InPaO3 (space group R3m), no spin by hybrid DFT (HSE06) => calculated minimum direct energy gap 3.21 eV, density ρ 7.89 g/cm³
BiSnIn (space group P63/mmc) by r2SCAN+rVV10 => bulk modulus B 52 GPa
LaSr2Ge3O9 (space group P-3m1) by r2SCAN+rVV10 => density ρ 6.48 g/cm³, ΔE vs. competing phases 103 meV/atom, E_coh per atom 5.63 eV/atom, density of states at the Fermi level 0.05 per eV per atom
CaW4C4 (space group I4/m), (100) surface by DFT (PBEsol) => surface energy σ 2.4 J/m^2
(11-20)-oriented CuSiP surface (space group R3m) by DFT (r2SCAN) => surface energy σ 0.7 J/m^2
RhAuO2 (space group R-3m) by DFT (r2SCAN) => magnetization M 0.0 μB per atom
YZr2N3 (space group P-3m1), spin-orbit: if heavy by anisotropic Eliashberg theory in r2SCAN => anisotropic Migdal–Eliashberg critical temperature T_c (r²SCAN, SOC-corrected where applicable) 9.2 K
orthorhombic GaLaO3 (space group Pnma) by DFT (r2SCAN) => energy liberated by reaction with solid H2O 0.20 eV per molecule, first-step gravimetric water uptake from ice, relative to the starting solid 14.0 %